DFT results

- FeNbS₅ (space group P2₁/m): rVV10 compression modulus 44 GPa
- SrCuGaSi2 (space group I-4m2), (100) surface, 4.3 Å film: PBEsol (remark: doubtful) density of electronic states g(E) within roughly 0.2 eV on either side of the Fermi level 0.635 states/eV per atom
- Nb₂STe₇W₂ (space group P3m1): HSE06 density of electronic states g(E) within roughly 0.4 eV on either side of the Fermi level 0.378 states/eV per atom
- Au6Ag5Cu (space group Immm): PBEsol (remark: without LO-TO splitting) highest optical phonon frequency at Γ 171 cm⁻¹
- Bi₇La₃, (010) film, around 13 angstroms thick, outermost bismuth swapped out for antimony: r2SCAN vacuum work function 3.6 eV
- RbLiZnO2 (space group I-4m2), (100) surface, 3.5 Å film: PBEsol electron affinity 2.0 eV
- AlB2-type MnB2 (space group P6/mmm), In substituting for Mn, 1 in 8: AM05 density of electronic states g(E) within roughly 0.4 eV on either side of the Fermi level 0.371 states/eV per atom, spin polarization near EF 5.25 %, total magnetization of the cell 3.643 Bohr magnetons, max. atomic spin moment ms 2.683 Bohr magnetons
- orthorhombic ruthenium diboride, (100) face, slab thickness = 14.3 Å: r2SCAN nearest-neighbor distance averaged over all atoms 1.906 Å, z_max − z_min of the slab's atomic positions 12.75 Å, minimum nearest-neighbour distance 1.708 Å
- In₆Mg₂Sr (space group Immm): PBEsol compression modulus 40 GPa
- Ag₂Al₄CuIr (space group P3m1), (112̄0) face, slab thickness = 8.4 Å: r2SCAN+SOC (remark: doubtful: the cells may differ in a second way, such as a distortion that only some of them made, so their differences needn't come from the stated change) vacuum work function 4.5 eV
- GeN₄SiZn₂ (space group I4̄2m), neutral Si on the Ge site (Si_Ge), 40-atom supercell, elemental reference states: PBEsol+D3(BJ) (remark: doubtful: it includes the strain energy of another functional's geometry) formation energy -2.2 eV
- KLaSSe (space group R3m), (112̄0) face, slab thickness = 8.6 Å: PET-MAD-S 1.6 (machine-learned potential) surface energy γ 0.7 J m⁻²
- As₅In₁₀N₂PSb₂ (space group Pm): PBEsol average volume per atom 26 Å^3/atom
- O₆P₂Pb (space group P2₁/c), neutral P vacancy (V_P) (site 1 of 4), 72 atoms/cell: WC computed energy separation between the highest filled and lowest empty states 1.060 eV
- AgO₂Tl (space group R3̄m), (112̄0) face, slab thickness = 3.4 Å: LDA surface energy γ 0.7 J m⁻²
- S₄SnTi (space group P2₁/c): r2SCAN lattice constant a 6.144 Å, b-axis length 6.171 Å, cell parameter along the c axis 6.141 Å, calculated density 4.206 g/cm^3, nearest-neighbor distance averaged over all atoms 2.449 Å, lattice parameter β (conventional cell) 90.38 deg
- Cu₂In₂NiRhZr₂ (space group P4̄m2): HSE12s density of electronic states g(E) within roughly 0.4 eV on either side of the Fermi level 0.454 states/eV per atom
- MoNbS₂Se₂ (space group Imm2), N incorporated on the S sublattice (N_S) (next to 3 Nb), site fraction 1/8: HSE06+D3(BJ) density of electronic states g(E) within roughly 0.4 eV on either side of the Fermi level 0.197 states/eV per atom
- ordered CdS₀.₂Se₀.₈ (space group I4̄), (100) face, slab thickness = 4.8 Å: HSE06 surface energy γ 0.5 J m⁻²
- Y2Au2Pb (space group P42/mnm), (100) surface, 4.0 Å film: HSE06 density of electronic states g(E) within roughly 0.4 eV on either side of the Fermi level 0.512 states/eV per atom
- Sr₂FeNbO₆ (strontium iron niobate) (space group P2₁/c): r2SCAN (remark: not the ground state) max. atomic spin moment ms 4.123 Bohr magnetons
- AuBaSn (space group Imm2), (100) face, slab thickness = 4.9 Å: r2SCAN nearest-neighbor distance averaged over all atoms 2.922 Å, z_max − z_min of the slab's atomic positions 3.082 Å, minimum nearest-neighbour distance 2.762 Å
- Mn₂Si₂Y (space group I4/mmm), (100) face, slab thickness = 3.8 Å: PBEsol vacuum work function 4.3 eV
- TeZr₃ (space group P4/mmm), (110) face, slab thickness = 10.5 Å: r2SCAN+D3(BJ)-ATM computed bandgap 0.0 eV